bare monoclinic ZrO2(-111), Si atom (bonded to 4 O, and to O of the surface) of intact adsorbed Si(OEt)4, coverage 0.75 per nm² | r2SCAN ΔSCF on r2SCAN+rVV10 geometries (remark: its lab check passed, but had no case like this) | core-level Si 2p3/2 binding energy (from the vacuum level of the adsorbate-free surface, calibrated to one measured line): 108.03 eV
(2×1)-reconstructed Si0.5Ge0.5(100) with each dimer atom capped by a single Cl, surface Si atom (bonded to Si and 2 Ge, and to C of the adsorbate; 2.0 Å below the adsorbate-free surface's top heavy atom) beside reacted MgCp2 (turned into C10H10ClMg (with Cl from the slab, on Cl and Si)), adsorbate coverage of 0.82 per nm² | PBEsol ΔSCF on r2SCAN+rVV10 geometries (remark: its lab check passed, but had no case like this; one random arrangement of the alloy; other products may be lower) | core-level Si 2p3/2 binding energy (from the vacuum level of the adsorbate-free surface, calibrated to one measured line): 105.49 eV | core-level Si 2p3/2 binding-energy shift (relative to the substrate's own line): 0.13 eV
Si(100)-(2×1):F with F–Si–Si–F dimers, surface Si atom (bonded to F and 2 Si, and to F of the adsorbate; 1.5 Å below the adsorbate-free surface's top heavy atom) beside reacted ClF3 (split into Cl (on Si) and 3 × F (on Si)), adsorbate coverage of 0.85 per nm² | r2SCAN ΔSCF on r2SCAN+rVV10 geometries (remark: other products may be lower) | core-level Si 2p3/2 binding energy (from the vacuum level of the adsorbate-free surface, calibrated to one measured line): 107.71 eV | core-level Si 2p3/2 binding-energy shift (relative to the substrate's own line): 2.17 eV | initial-state part of the Si 2p3/2 shift (relative to the substrate's own line): 1.22 eV | final-state (screening) part of the Si 2p3/2 shift (relative to the substrate's own line): 0.95 eV
adsorbate-free (111) surface of CoSi2 with Si/Co/Si as its top three atomic layers, surface Si atom (bonded to 3 Co and 3 Si, and to Si of the adsorbate; level with the adsorbate-free surface's top heavy atom) beside intact adsorbed SiI4, adsorbate coverage of 0.91 per nm² | r2SCAN ΔSCF on r2SCAN+rVV10 geometries (remark: its lab check passed, but had no case like this; at best metastable, as a reacted form is lower) | core-level Si 2p3/2 binding energy (from the Fermi level, calibrated to one measured line): 99.08 eV | core-level Si 2p3/2 binding-energy shift (relative to the substrate's own line): -0.31 eV | initial-state part of the Si 2p3/2 shift (relative to the substrate's own line): -0.15 eV | final-state (screening) part of the Si 2p3/2 shift (relative to the substrate's own line): -0.16 eV
clean C54-TiSi2(001) slab, surface Si atom (bonded to Si and 4 Ti, and to Hf of the adsorbate; level with the adsorbate-free surface's top heavy atom; one of 2 alike) beside intact adsorbed Hf(NEtMe)4, adsorbate coverage of 0.64 per nm² | RPBE ΔSCF on r2SCAN+rVV10 geometries (remark: its lab check passed, but had no case like this; the thin slab distorts; the surface is metastable, as it has a lower form) | core-level Si 2p3/2 binding energy (from the Fermi level, calibrated to one measured line): 99.04 eV | core-level Si 2p3/2 binding-energy shift (relative to the substrate's own line): -0.04 eV
bare (010) β-Ga2O3, Si atom (in C6H16NSi; bonded to 2 H and N, and to 2 O of the surface) of reacted SiH3(NiPr2) (split into C6H16NSi (on Ga and O) and H (on Ga)), adsorbate coverage of 0.73 per nm² | PBEsol ΔSCF on r2SCAN+rVV10 geometries (remark: its lab check passed, but had no case like this; the surface is metastable, as it has a lower form; other products may be lower) | core-level Si 2p3/2 binding energy (from the vacuum level of the adsorbate-free surface, calibrated to one measured line): 107.76 eV
amorphous SiO2 bearing 4.1 silicon-bound CH3 groups per square nanometer, surface Si atom (bonded to 2 O and C, and to O of the adsorbate; 0.4 Å below the adsorbate-free surface's top heavy atom) beside reacted Hf(OiPr)4 (split into C9H21HfO3 (on O) and C3H7O (on Si)), adsorbate coverage of 0.34 per nm² | PBEsol ΔSCF on r2SCAN+rVV10 geometries (remark: its lab check passed, but had no case like this; one small patch, and a learned potential made the glass; other products may be lower) | core-level Si 2p3/2 binding energy (from the vacuum level of the adsorbate-free surface, calibrated to one measured line): 107.21 eV | core-level Si 2p3/2 binding-energy shift (relative to the substrate's own line): -0.63 eV
uncovered (111) face of rhodium, Si atom (in C4H10NSi; bonded to N, and to 3 Rh of the surface) of reacted SiH3(NEt2) (split into C4H10NSi (on Rh) and 3 × H (on Rh)), adsorbate coverage of 1.01 per nm² | r2SCAN ΔSCF on r2SCAN+rVV10 geometries (remark: its lab check passed, but had no case like this; other products may be lower) | core-level Si 2p3/2 binding energy (from the Fermi level, calibrated to one measured line): 99.34 eV
bare (010) surface of NiSi (space group Pnma, b < a and b < c), surface Si atom (bonded to 4 Ni and Si, and to Al of the adsorbate; 0.2 Å above the adsorbate-free surface's top heavy atom) beside intact adsorbed AlMeCl2, adsorbate coverage of 0.89 per nm² | PBEsol ΔSCF on r2SCAN+rVV10 geometries (remark: its lab check passed, but had no case like this; the thin slab distorts; the surface is metastable, as it has a lower form; at best metastable, as a reacted form is lower) | core-level Si 2p3/2 binding energy (from the Fermi level, calibrated to one measured line): 99.11 eV | core-level Si 2p3/2 binding-energy shift (relative to the substrate's own line): -0.65 eV
clean GaN(10-10) slab, Si atom (in H7NSi3; bonded to 2 H and N, and to N of the surface; one of 2 alike) of reacted trisilylamine (split into H7NSi3 (on N) and 2 × H (on Ga)), adsorbate coverage of 1.01 per nm² | PBEsol ΔSCF on r2SCAN+rVV10 geometries (remark: its lab check passed, but had no case like this; other products may be lower) | core-level Si 2p3/2 binding energy (from the vacuum level of the adsorbate-free surface, calibrated to one measured line): 106.47 eV
bare (10-10) β-Si3N4, surface Si atom (bonded to 3 N, and to Cl of the adsorbate; 0.3 Å above the adsorbate-free surface's top heavy atom; one of 2 alike) beside intact adsorbed BCl3, adsorbate coverage of 0.76 per nm² | r2SCAN ΔSCF on r2SCAN+rVV10 geometries (remark: its lab check passed, but had no case like this; at best metastable, as a reacted form is lower; a bond of the surface opens) | core-level Si 2p3/2 binding energy (from the vacuum level of the adsorbate-free surface, calibrated to one measured line): 108.78 eV | core-level Si 2p3/2 binding-energy shift (relative to the substrate's own line): 1.39 eV | initial-state part of the Si 2p3/2 shift (relative to the substrate's own line): 1.39 eV | final-state (screening) part of the Si 2p3/2 shift (relative to the substrate's own line): 0.00 eV
Ru(0001)-p(2×2)-O (θ = 1/4, hcp sites), Si atom (in C8H20N2Si; bonded to 2 N, and to O and 2 Ru of the surface) of reacted SiH2(NEt2)2 (split into C8H20N2Si (on O and Ru) and 2 × H (on Ru)), adsorbate coverage of 0.57 per nm² | RPBE ΔSCF on r2SCAN+rVV10 geometries (remark: its lab check passed, but had no case like this; other products may be lower) | core-level Si 2p3/2 binding energy (from the Fermi level, calibrated to one measured line): 100.75 eV
clean diamond(100) in the symmetric-dimer (2×1) structure, Si atom (in C4H12NSi; bonded to N and 2 C, and to C of the surface) of reacted SiMe3(NMe2) (split into C4H12NSi (on C) and CH3 (on C)), adsorbate coverage of 0.99 per nm² | PBEsol ΔSCF on r2SCAN+rVV10 geometries (remark: its lab check passed, but had no case like this; other products may be lower) | core-level Si 2p3/2 binding energy (from the vacuum level of the adsorbate-free surface, calibrated to one measured line): 106.36 eV
bare monoclinic HfO2(-111), Si atom (in C3H9OSi; bonded to O and 3 C) of reacted SiMe3(OH) (split into C3H9OSi (on Hf) and H (on O)), coverage 0.76 per nm² | HSE06 ΔSCF on r2SCAN+rVV10 geometries (remark: its lab check passed, but had no case like this; other products may be lower) | core-level Si 2p3/2 binding energy (from the vacuum level of the adsorbate-free surface, calibrated to one measured line): 105.44 eV
4H-SiC slab with a bare (11-20) face, surface Si atom (bonded to 3 C, and to C of the adsorbate; 0.1 Å above the adsorbate-free surface's top heavy atom) beside reacted SiMe3(NMe2) (split into C4H12NSi (on C and Si) and CH3 (on Si)), adsorbate coverage of 0.93 per nm² | r2SCAN ΔSCF on r2SCAN+rVV10 geometries (remark: its lab check passed, but had no case like this; other products may be lower) | core-level Si 2p3/2 binding energy (from the vacuum level of the adsorbate-free surface, calibrated to one measured line): 105.39 eV | core-level Si 2p3/2 binding-energy shift (relative to the substrate's own line): -0.14 eV | initial-state part of the Si 2p3/2 shift (relative to the substrate's own line): -0.37 eV | final-state (screening) part of the Si 2p3/2 shift (relative to the substrate's own line): 0.23 eV
Mo(110)-(2×1)-O (θ = 1/2, 3-fold hollow sites), Si atom (bonded to 3 H and N) of intact adsorbed SiH3(NMe2), adsorbate coverage of 0.89 per nm² | PBEsol ΔSCF on r2SCAN+rVV10 geometries (remark: its lab check passed, but had no case like this; at best metastable, as a reacted form is lower) | core-level Si 2p3/2 binding energy (from the Fermi level, calibrated to one measured line): 100.67 eV